Calculated properties

gaseous MoCl4Br (name: bromotetrachloromolybdenum) was studied in binary-encounter-Bethe (BEB) theory on G0W0 levels//ωB97X-D3(BJ) (remark: not checked against measurements), where its electron-impact ionization rate coefficient (Maxwellian electrons, kT = 2 eV) equals 5.3e-16 m³/s, its electron-impact ionization rate coefficient (Maxwellian electrons, kT = 3 eV) equals 4.8e-15 m³/s, its electron-impact ionization rate coefficient (Maxwellian electrons, kT = 5 eV) equals 3.3e-14 m³/s and its electron-impact ionization rate coefficient (Maxwellian electrons, kT = 10 eV) equals 1.7e-13 m³/s.
Within optB88-vdW//rev-vdW-DF2, the reaction Ru(C6H6)(chd)* + O* → Ru(cyclo[CCHCHCHCHCH])(chd)* + OH* on Ru(10-15) precovered with 5.9 O per nm² (1.69 nm² cell, chd: 1,3-cyclohexadiene) (remark: the same calculation in rev-vdW-DF2 missed its lab check on clean surfaces' barriers; the layer rearranges into a higher form than its reference, and a lower one may exist; the search may have missed a lower arrangement of the layer; the clean surface's cell may differ in width) is found to have an energy of the transition state less that on the clean surface, both relative to the gas of 1.50 eV.
Within RPBE on rescaled r²SCAN geometries, a free-standing 0.62 nm diameter [100] nanowire of HfN [Fm-3m] (12 atoms per repeat, as Hf6N6) is found to have a density of states at the Fermi level of 0.445 states/(eV atom).
Within transition-state theory on RPBE with r²SCAN+rVV10's prefactor, a Sb adatom on Al(110) (remark: the same calculation in r2SCAN+rVV10 missed its lab check on barriers) is found to have a rate per path of hopping in the second easiest direction (25 °C) of 24 s⁻¹, a rate per path of hopping in the second easiest direction (100 °C) of 3400 s⁻¹, a rate per path of hopping in the second easiest direction (250 °C) of 990000 s⁻¹ and a rate per path of hopping in the second easiest direction (400 °C) of 2.3e+07 s⁻¹.
Within r²SCAN+rVV10, a free-standing (11-20) film of 8 cation layers cut from hexagonal (P-3m1) La2O3 (indices for (a, b, c) = (3.9, 3.9, 6.1) Å, 2 H2O(ads) per 41 Å² on each side) (remark: the same calculation in HSE06 missed its lab check; sensitive to the arrangement of H; the k-mesh can miss a band edge) is found to have an ionisation energy (from the bulk band edge, mean of both faces) of 4.91 eV.
Within B3LYP-D4/C-PCM with no outer waters, aqueous [Zn(NH2OH)3(H2O)3]²⁺ (octahedral, singlet, ligand bound by 1 O on N and 2 amine N, protonated at O on N ×2 and amine N; ligand, in any protonation state: hydroxylamine) is found to have a highest harmonic wavenumber of 3830 cm-1.
Within HSE06, a boron-on-nitrogen antisite defect (BN) in h-BN [P63/mmc] (at the measured lattice, charge -1, spin 1/2, about C3v symmetry, nucleus: B with 3 B at 1.57 Å, part of the defect and with the most spin) (remark: in a test radical the isotropic part was over 25% off the all-electron value) is found to have an isotropic ¹¹B hyperfine coupling a of 25.7 MHz and an axial ¹¹B hyperfine coupling b (A∥ = a + 2b) of 24.4 MHz.
The reaction Al(CH3)2* + F* → Al vacancy + AlF(CH3)2(g) at a top Al atom (originally bonded to 6 F) on 6-coordinate surface site on α-AlF3(01-12) (A = 1.92 nm² per surface cell) was studied in RPBE//r²SCAN+rVV10 (remark: not checked against measurements), where its desorption energy of the etch product equals 1.95 eV.